Q: What does DFT (r2SCAN) give for BaBe13 (space group P-3)?
A: The net moment is 0.01 μB/atom.

Q: What does DFT-LDA give for WMoB$_2$ (space group I4$_1$md, No. 109)?
A: The net moment is 0.00 μB/atom.

Task: estimate the DFT (r2SCAN) result for FePt$_2$ (space group I4/mmm, No. 139).
Answer: net moment 1.30 μB/atom

Task: estimate the DFT (r2SCAN) result for LiCaYMg$_3$N$_4$ (space group P1, No. 1).
Answer: net moment 0.00 μB/atom

Task: estimate the DFT (r2SCAN) result for RbBiTe$_2$ (space group R$\bar{3}$m, No. 166).
Answer: net moment 0.00 μB/atom

Q: What does r2SCAN+rVV10 give for Na$_{17}$CaMg$_{18}$RhBi$_{17}$ (space group Pmm2, No. 25) (remark: the magnetic order is undecided)?
A: The net moment is 0.02 μB/atom.

Q: What does r2SCAN+rVV10 give for CaZn$_2$As$_2$ (space group P$\bar{3}$m1, No. 164)?
A: The net moment is 0.00 μB/atom.

Task: estimate the DFT (r2SCAN) result for CaAl2Si2-type BaMg$_2$As$_2$.
Answer: net moment 0.00 μB/atom